First-principles data

Q: What does r2SCAN ΔSCF on r2SCAN+rVV10 geometries give for a surface W atom (bonded to 2 O and 10 W, and to In of the adsorbate; 1.2 Å below the adsorbate-free surface's top heavy atom) beside the adsorbed product of the step InMe3 → InMe2* + Me* on 0.5 ML O(3-fold hollow)/W(110)-(2×1) (at a coverage of 0.88/nm²) (remark: its lab check passed, but had no case like this; the product may have lower forms)?
A: The W 4f7/2 core-level binding energy relative to E_F (calibrated against one experimental peak) is 31.71 eV, the W 4f7/2 CLS relative to the substrate component is 0.32 eV, the W 4f7/2 initial-state shift vs. the substrate line is 0.41 eV and the final-state contribution to the W 4f7/2 core-level shift relative to the substrate peak is -0.09 eV.